When non-centrosymmetric orthorhombic Pca21 HfO2 with Se on 3.12% of the anion positions (unstressed Hf32O62Se2 supercell, single-domain, long axis labelled 1, positive 3 along the polarization relative to the fluorite parent phase) is calculated with r2SCAN (remark: not checked against measurements), the elastic constant C44 is 66 GPa, the elastic constant C55 is 87 GPa and the elastic constant C66 is 129 GPa.
We ran ωB97M-V/SMD//B3LYP-D4 on water attack facilitated by NH3(aq) on the SiN_x model cluster Si(NH2)2F-N(SiH3)2 with rupture of the Si–N bond (associative pathway, 3 additional explicit waters, etchant concentration 1 mol/L) (remark: this method missed its lab check; probably overstates the barrier, as another protonated group would leave first; ωB97M-V's Si-N barriers are far below those from measured etch rates) and found that its gas-phase electronic part of the Gibbs energy barrier at 25 °C is 112.1 kJ/mol, its continuum solvation part of the Gibbs energy barrier at 25 °C is -31.3 kJ/mol, its zero-point part of the Gibbs energy barrier at 25 °C is -10.9 kJ/mol, its thermal enthalpy part of the Gibbs energy barrier at 25 °C is -3.1 kJ/mol and its entropic (-TΔS) part of the Gibbs energy barrier at 25 °C is 8.4 kJ/mol.
When the monocation [Ba(C2H3O2)(H2O)8]⁺ in water solution (tricapped trigonal prismatic, singlet, ligand bound by 1 carboxyl O; ligand, in any protonation state: acetate) is calculated with B3LYP-D4/C-PCM with 12 explicit outer waters, the mean bond length from Ba to the ligand's carboxyl O is 2.796 Å, the mean bond length from Ba to water is 2.912 Å, the number of hydrogen bonds donated to the outer waters is 14 and the number of hydrogen bonds accepted from the outer waters is 8.
When a Zn atom (neighbours O at 1.93, 1.97 and 2.00 Å; H at 1.68 Å; nearest metal Zn at 2.77 Å; 1.68 Å from the defect) at an O vacancy holding one H (charge +1; as H on metal; the missing O was bonded to 1 In and 2 Zn; nearest metals Zn at 1.7 Å, Zn at 1.9 Å, In at 2.2 Å, Zn at 3.3 Å and Zn at 3.5 Å) in amorphous In-Zn oxide (In:Zn = 1:1) is calculated with r2SCAN (remark: such values missed their lab check; a learned potential made the glass), the quadrupole coupling C_Q of ⁶⁷Zn is 16.6 MHz and the field-gradient asymmetry η is 0.55.
When a Co atom occupying a Mg lattice site in ordered Mg0.125Zn0.875Se (F-43m, No. 216) (ordered structure, atoms exchanged with the bulk elements) is calculated with HSE06 (remark: a hybrid suits this metal reservoir poorly; not checked against measurements), the formation energy with Fermi level in mid gap is 1.09 eV, the most stable charge with Fermi level in mid gap is 0.00 e and the formation energy with Fermi level at valence band top (charge 0) is 1.09 eV.
We ran optB86b-vdW on r2SCAN geometries on Bi diffusing by the vacancy mechanism in V2N (P-31m, No. 162) (at a V lattice site with a paired V vacancy, rich limits bounded by the pure elements or by spontaneously forming vacancies, no competing compounds included) (remark: the same calculation in r2SCAN missed its lab check; diffusion in real samples may be far faster) and found that its activation energy of diffusion with equilibrium vacancies (V-rich) is 3.47 eV and its activation energy of diffusion with equilibrium vacancies (N-rich) is 1.82 eV.
We ran r2SCAN on tetragonal (P42/nmc) HfO2 with Ho on 12.5% of the cation sites and compensating vacancies on 3.12% of the O sites (stress-free, one quasi-random Hf28Ho4O62 cell) (remark: not checked against measurements; the tetragonal cell is distorted, and is tetragonal only on average; 4f levels left out) and found that its calculated band gap (counting any defect levels) is 4.83 eV.
We ran r2SCAN on an O atom (bonded to 1 In and 2 Ga; 2.52 Å from the defect) at interstitial H (charge -1; as a hydroxyl; nearest metals Ga at 2.4 Å, Ga at 2.5 Å, Ga at 2.7 Å, Ga at 2.8 Å and In at 3.2 Å) in amorphous In-Ga oxide (In:Ga = 1:2) (remark: not checked against measurements; a learned potential made the glass; it may ionize in a larger cell; metals trap two of the electrons, and in HSE06 such forms are almost never as stable as charge +1; without the cell's charged background, about 0.2 eV higher per unit of positive charge; with the core hole its sign may differ) and found that its initial-state O 1s binding-energy shift (relative to its element's mean in the defect-free film) is -0.29 eV and its initial-state O 1s binding-energy shift (relative to the same atom without the defect) is -0.04 eV.
When the reaction NMe2* → NMe* + CH3* (ligand's decomposition on a metal; following HNMe2 → NMe2* + H) on pristine Pt(111) surface (periodic surface cell, 1.07 nm²) is calculated with r2SCAN+rVV10 (remark: its electronic state is in doubt), the zero-point correction to the activation barrier (from the start of the path) is -0.11 eV.
When an interstitial O atom complexed with substitutional S in diamond-cubic Ge (Fd-3m, No. 227) (at the measured lattice, charge +1, spin 1/2, about C1 symmetry, nucleus: O with 2 Ge at 1.76 to 1.80 Å, part of the defect, 3.68 Å from the atom with the most spin) is calculated with HSE06, the isotropic ¹⁷O hyperfine coupling a is -1.63 MHz, the axial ¹⁷O hyperfine coupling b (A∥ = a + 2b) is -0.53 MHz, the quadrupole coupling eQVzz/h of ¹⁷O is -7.01 MHz, the field-gradient asymmetry η is 0.67, the net spin on the atom (in its Voronoi cell) is 0.005 electrons and the net p spin on the atom (in its PAW sphere) is 0.002 electrons.
We ran harmonic transition-state theory on RPBE//rev-vdW-DF2 on the reaction Ni(NO)* → Ni* + NO* on Ni/Si-terminated NiSi(010) (axes b < a < c) and found that its log10 of the forward rate constant in s⁻¹ (200 °C) is 8.5, its log10 of the forward rate constant in s⁻¹ (300 °C) is 9.3, its log10 of the forward rate constant in s⁻¹ (400 °C) is 9.8 and its log10 of the backward rate constant in s⁻¹ (300 °C, per site at unit coverages) is 5.8.
When the reaction Ni(CO)4 → Ni(CO)3* + CO* (dissociative adsorption) on pristine Al(111) surface (periodic surface cell, 1.10 nm²) is calculated with rev-vdW-DF2//r2SCAN+rVV10 (remark: not checked against measurements), the adsorption energy before reaction (negative if bound) is -0.48 eV, the reaction energy (from the separated reactants to the product) is -0.82 eV and the reaction energy (from the separated reactants to the product, at the best site found) is -0.83 eV.
We ran r2SCAN+rVV10 on the removal of one surface atom as WO2Br2(g) on initially bare WO3(001) (monoclinic phase), 0.9 O/nm² exchanged, 2 Br in for every O out (1.08 nm^2 surface supercell) (remark: not checked against measurements; an upper bound) and found that its removal energy (at the easiest site found, with any ligands taken from the surface) is 4.17 eV.
We ran r2SCAN+rVV10 on the reaction Ga(C2H5)3(g) → Ga(C2H5)2* + C2H5* (dissociative adsorption; Ga(C2H5)2 goes to the As atom and C2H5 to the Ga atom) at two bonded surface atoms (bare Ga and bare As) on clean GaAs(111)A-(2×2) surface (periodic surface cell, 1.66 nm²) and found that its length of the new Ga-As bond in the product is 2.51 Å and its length of the new C-Ga bond in the product is 1.99 Å.
We ran rev-vdW-DF2//r2SCAN+rVV10 on the reaction HfH3* + F* → Hf vacancy + HfH3F(g) at a top Hf atom (originally bonded to 6 F; already out on the surface, 6.3 Å from its lattice site) on F-covered monoclinic HfO2(-111), 18.3 F atoms/nm² (surface: rebuilt, cell area: 1.31 nm²) (remark: not checked against measurements; includes a rearrangement of the surface; the surface has many rebuilt forms, and lower ones may exist; the surface is metastable, as it has a lower form) and found that its desorption energy of the etch product is 2.90 eV.
We ran ωB97M-V/SMD//B3LYP-D4 with no outer waters on [Mg(C3H2O4)(OH)(H2O)3]⁻(aq) (octahedral, singlet, ligand bound by 2 carboxyl O; ligand, in any protonation state: malonate) and found that its HOMO energy is -9.604 eV, its LUMO energy (may be a diffuse state) is 0.628 eV, its continuum solvation energy is -393.8 kJ/mol and its dipole moment (about the center of mass) is 15.68 D.